Simulation summary

| Crystal | System | Theory | Remark | Segregation energy from the film's middle (negative if favorable) [eV per Gd] |
|---|---|---|---|---|
| isolated slab with 6 metal-atom layers built from bulk P21/c Hf0.5Zr0.5O2 in the (111) orientation | alternating Hf/Zr cation planes, unpassivated, 2 Gd_Hf + 1 V_O per 49 Å² surface cell, dopants in the subsurface (second) cation layer | r2SCAN on r2SCAN+rVV10 geometries | the same calculation in r2SCAN+rVV10 missed its lab check | -0.627 |
| a free-standing (-111) film of 6 cation layers cut from monoclinic (P21/c) HfO2 | with 2 H2O taken up on each face, doped with 2 Gd for Hf and 1 O vacancy per 44 Å² cell, dopants in the outermost cation layer | LDA on r2SCAN+rVV10 geometries | the same calculation in r2SCAN+rVV10 missed its lab check | -0.946 |